Computed values

thermal ALD of TiSi2 on Si/Ti-terminated C54-TiSi2(131) (axes a < b < c) from Ti(N(CH3)2)3Cp, then SiCl4, then H2, doses: 10 Pa for 2 s then 100 Pa for 10 s then 100 Pa for 10 s, with 5 s purges by a mean-field microkinetic model on r2SCAN+rVV10//rev-vdW-DF2 (worse than guessing on published processes) (remark: this model missed its lab check; the precursor already loosens a ligand as it lands; the model has no sink for the precursor's carbon, so any that stays limits growth; saturation is unsure, as dense layers rebuild the surface; no growth of TiSi2, with solid TiN favoured; that may be false, as this functional puts deposition too far uphill; not yet steady) → net Si growth per cycle (400 °C) 0.11 atoms/nm², net Ti growth per cycle (400 °C) 0.044 atoms/nm²